Computed values

Formula  Case  Theory  Remark  Result
gas-phase reaction As(OiPr)3 + H2O → As(OH)(OiPr)2 + iPrOH  -  PBE0-D3(BJ)  not checked against measurements; the barrier from the reactants' complex may be much higher  enthalpy of activation at 298 K (one step, relative to separated reactants) 87.3 kJ mol⁻¹; Eyring activation entropy of one step at 298 K and 1 bar, with separated reactants as reference -166 J/(mol K)
gas-phase reaction SiMe3(NEt2) + H2O → SiMe3(OH) + HNEt2  -  ωB97M-V//PBE0-D3(BJ)  not checked against measurements; the barrier from the reactants' complex may be much higher  enthalpy of activation at 298 K (one step, relative to separated reactants) 82.9 kJ mol⁻¹; one-step Gibbs free energy barrier at 298 K and 1 bar relative to the separated reactants 133 kJ mol⁻¹; one-step Gibbs free energy barrier at 500 K and 1 bar relative to the separated reactants 166 kJ mol⁻¹; one-step Gibbs free energy barrier at 700 K and 1 bar relative to the separated reactants 199 kJ mol⁻¹
the gas-phase ligand exchange SiCl(CH3)3 + Si2H6 → SiHCl(CH3)2 + CH3SiH2SiH3  -  r²SCAN-D4//ωB97X-D3(BJ)  not checked against measurements  enthalpy of activation at 298 K (singlet pathway, from separated reactants) 267.7 kJ mol⁻¹
the gas-phase reaction AlMe2(OiPr) → AlMe2(OH) + propene  -  ωB97M-V//PBE0-D3(BJ)  not checked against measurements  single-step enthalpy barrier at 298 K 262.5 kJ mol⁻¹; single-step barrier height in Gibbs free energy at 298 K and 1 bar 261 kJ mol⁻¹; single-step barrier height in Gibbs free energy at 500 K and 1 bar 260 kJ mol⁻¹; single-step barrier height in Gibbs free energy at 700 K and 1 bar 258 kJ mol⁻¹
gas-phase protolysis Ti(N(CH3)2)4 + NH3 → Ti(N(CH3)2)3(NH2) + HN(CH3)2  -  ωB97M-V//ωB97X-D3(BJ)  this method missed its lab check on activation energies  enthalpy of activation at 298 K (singlet pathway, from separated reactants) 47.7 kJ mol⁻¹
gas-phase oxidative addition Rh(MeCp) + HI → RhH(MeCp)I  -  PW6B95-D3(BJ)//ωB97X-D3(BJ)  the same calculation in ωB97M-V missed its lab check on activation energies  298 K activation enthalpy for the triplet channel measured from the separated-reactant asymptote -67.5 kJ mol⁻¹
MoO<sub>2</sub>F<sub>2</sub> + SiH<sub>2</sub>Cl<sub>2</sub> → MoO<sub>2</sub>ClF + SiH<sub>2</sub>ClF (gas-phase ligand exchange)  -  CCSD(T)//ωB97X-D3(BJ)  not checked against measurements; its basis overbinds saddles with such heavy atoms, so the barrier is probably too low  enthalpy of activation at 298 K (singlet pathway, from separated reactants) 38.2 kJ mol⁻¹
gas-phase reaction Si(NMe2)(OMe)3 → SiH(OMe)3 + MeN=CH2  -  ωB97M(2)//PBE0-D3(BJ)  not checked against measurements; a structure keeps a stray imaginary mode  single-step enthalpy barrier at 298 K 332.1 kJ mol⁻¹
gas-phase reaction Y(OiPr)3 + NH3 → Y(NH2)(OiPr)2 + iPrOH  -  PBE0-D3(BJ)  not checked against measurements; the saddle lies below the separated products; the reactants first form a complex; the barrier from the reactants' complex may be much higher  enthalpy of activation at 298 K (one step, relative to separated reactants) -36.2 kJ mol⁻¹; Eyring activation entropy of one step at 298 K and 1 bar, with separated reactants as reference -179 J/(mol K)
gas-phase addition of SiH4 to WO2Cl2 to form WH(O)(SiH3O)Cl2  -  PBE0-D3(BJ)//ωB97X-D3(BJ)  not checked against measurements  enthalpy of activation at 298 K (singlet pathway, from separated reactants) 54.4 kJ mol⁻¹
gas-phase reaction TeH(OtBu) → Te + tBuOH  -  CCSD(T)//PBE0-D3(BJ)  not checked against measurements; the products need a change of spin  single-step enthalpy barrier at 298 K 153.6 kJ mol⁻¹
the gas-phase protolysis TaF5 + CH3CH(CH3)OH → Ta(CH3CH(CH3)O)F4 + HF  -  r²SCAN-D4//ωB97X-D3(BJ)  the same calculation in ωB97M-V missed its lab check on activation energies; the saddle lies below the separated products  enthalpy of activation at 298 K (singlet pathway, from separated reactants) -23.0 kJ mol⁻¹
the gas-phase reaction Hf(CH3)2Cp2 + SiH(OSiH3)3 → HfH(CH3)2Cp + Si(OSiH3)3(cyclo[CHCHCHCHCH])  second reactant: a molecular model of a hydride; surface modeled: silica  ωB97M-V//ωB97X-D3(BJ)  not checked against measurements; the saddle lies below the separated products; another of the model's groups binds in the highest saddle, which may lie too low  enthalpy of activation at 298 K (singlet pathway, from separated reactants) 157.6 kJ mol⁻¹
the gas-phase reaction Sn(NMe2)4 + H2O → Sn(NMe2)3(OH) + HNMe2  -  ωB97M(2)//PBE0-D3(BJ)  not checked against measurements; the reactants first form a complex; the barrier from the reactants' complex may be much higher  enthalpy of activation at 298 K (one step, relative to separated reactants) -2.0 kJ mol⁻¹
gas-phase reaction Zr(NMe2)3(OtBu) → Zr(NMe2)3(OH) + Me2C=CH2  -  ωB97M-V//PBE0-D3(BJ)  not checked against measurements  single-step enthalpy barrier at 298 K 257.5 kJ mol⁻¹; single-step barrier height in Gibbs free energy at 298 K and 1 bar 256 kJ mol⁻¹; single-step barrier height in Gibbs free energy at 500 K and 1 bar 254 kJ mol⁻¹; single-step barrier height in Gibbs free energy at 700 K and 1 bar 252 kJ mol⁻¹
gas-phase reaction TiBr4 + H2 → TiHBr3 + HBr  -  PBE0-D3(BJ)  not checked against measurements; the saddle lies below the separated products  enthalpy of activation at 298 K (one step, relative to separated reactants) 163.7 kJ mol⁻¹; Eyring activation entropy of one step at 298 K and 1 bar, with separated reactants as reference -98 J/(mol K)
gas-phase reaction As(NMe2)3 + NH3 → As(NH2)(NMe2)2 + HNMe2  -  ωB97M-V//PBE0-D3(BJ)  not checked against measurements; the barrier from the reactants' complex may be much higher  enthalpy of activation at 298 K (one step, relative to separated reactants) 133.3 kJ mol⁻¹; one-step Gibbs free energy barrier at 298 K and 1 bar relative to the separated reactants 181 kJ mol⁻¹; one-step Gibbs free energy barrier at 500 K and 1 bar relative to the separated reactants 213 kJ mol⁻¹; one-step Gibbs free energy barrier at 700 K and 1 bar relative to the separated reactants 244 kJ mol⁻¹
the gas-phase reaction SbH2(NH2) → SbH + NH3  -  PBE0-D3(BJ)  not checked against measurements; the products need a change of spin  single-step enthalpy barrier at 298 K 181.0 kJ mol⁻¹; one-step activation entropy at 298 K and 1 bar 2 J/(mol K)
protonolysis channel of the gas-phase TaCl<sub>5</sub> + CH<sub>3</sub>CH(CH<sub>3</sub>)OH reaction leading to Ta(CH<sub>3</sub>CH(CH<sub>3</sub>)O)Cl<sub>4</sub> + HCl  -  ωB97M-V//ωB97X-D3(BJ)  this method missed its lab check on activation energies  enthalpy of activation at 298 K (singlet pathway, from separated reactants) -20.6 kJ mol⁻¹
gas-phase reaction Zn(vinyl)Cl → ZnHCl + C2H2  -  ωB97M(2)//PBE0-D3(BJ)  not checked against measurements  single-step enthalpy barrier at 298 K 257.8 kJ mol⁻¹
gas-phase reaction AlEt3 + NH3 → AlEt2(NH2) + C2H6  -  ωB97M(2)//PBE0-D3(BJ)  not checked against measurements; the barrier from the reactants' complex may be much higher  enthalpy of activation at 298 K (one step, relative to separated reactants) 15.9 kJ mol⁻¹
gas-phase oxidative addition MoCp2 + SiH2Cl2 → MoH(SiHCl2)Cp2  -  r²SCAN-D4//ωB97X-D3(BJ)  the same calculation in ωB97M-V missed its lab check on activation energies; spin-contaminated  enthalpy of activation at 298 K (singlet pathway, from separated reactants) 17.8 kJ mol⁻¹
the gas-phase reaction RuCp(dmpd) + H2 → RuCpH + Hdmpd  dmpd: 2,4-dimethylpentadienyl  r²SCAN-D4//PBE0-D3(BJ)  not checked against measurements; the saddle lies below the separated products; oxidative addition wasn't searched  enthalpy of activation at 298 K (one step, relative to separated reactants) 164.4 kJ mol⁻¹
gas-phase reaction HfCp2Cl2 + HF → HfCp2FCl + HCl  -  ωB97M(2)//PBE0-D3(BJ)  not checked against measurements; the barrier from the reactants' complex may be much higher  enthalpy of activation at 298 K (one step, relative to separated reactants) 23.8 kJ mol⁻¹
the gas-phase reaction Hf(CH3)2Cp2 + C6H5OH → Hf(OC6H5)(CH3)2Cp + CpH  second reactant: a molecular model of a phenolic hydroxyl; surface modeled: an oxidised carbon mask, or a resist  r²SCAN-D4//ωB97X-D3(BJ)  not checked against measurements; part of the path wasn't followed, so the barrier may be higher  enthalpy of activation at 298 K (singlet pathway, from separated reactants) 56.1 kJ mol⁻¹
gas-phase reaction As(OiPr)3 + NH3 → As(NH2)(OiPr)2 + iPrOH  -  CCSD(T)//PBE0-D3(BJ)  not checked against measurements; the barrier from the reactants' complex may be much higher  enthalpy of activation at 298 K (one step, relative to separated reactants) 107.6 kJ mol⁻¹
gas-phase reaction Al(CH3CH(CH2)CH3)2F → AlH(CH3CH(CH2)CH3)F + CH3C(CH2)CH3  -  CCSD(T)//PBE0-D3(BJ)  the same calculation in ωB97M-V missed its lab check on main-group barriers  single-step activation enthalpy at 298 K 121.6 kJ mol⁻¹
TiF<sub>4</sub> + SiH<sub>2</sub>Cl<sub>2</sub> → TiClF<sub>3</sub> + SiH<sub>2</sub>ClF (gas-phase ligand exchange)  -  CCSD(T)//ωB97X-D3(BJ)  not checked against measurements; its basis overbinds saddles with such heavy atoms, so the barrier is probably too low  enthalpy of activation at 298 K (singlet pathway, from separated reactants) 58.3 kJ mol⁻¹
gas-phase reaction InMe2(NHiPr) → InHMe2 + HN=CMe2  -  ωB97M(2)//PBE0-D3(BJ)  not checked against measurements  single-step enthalpy barrier at 298 K 121.2 kJ mol⁻¹
gas-phase reaction Be(NMe2)2 → BeH(NMe2) + MeN=CH2  -  ωB97M(2)//PBE0-D3(BJ)  not checked against measurements; the saddle lies below the separated products  single-step enthalpy barrier at 298 K 170.9 kJ mol⁻¹
gas-phase reaction MoO2F2 + H2 → MoO2HF + HF  -  CCSD(T)//PBE0-D3(BJ)  not checked against measurements  enthalpy of activation at 298 K (one step, relative to separated reactants) 157.7 kJ mol⁻¹
the gas-phase reaction CH3CH2SH + cyclo[NHSiH2NHSiH2] → CH3CH2SSiH2NHSiH2NH2  second reactant: a molecular model of a silazane ring of two Si; surface modeled: silicon nitride  r²SCAN-D4//ωB97X-D3(BJ)  not checked against measurements; a structure keeps a stray imaginary mode  enthalpy of activation at 298 K (singlet pathway, from separated reactants) 67.0 kJ mol⁻¹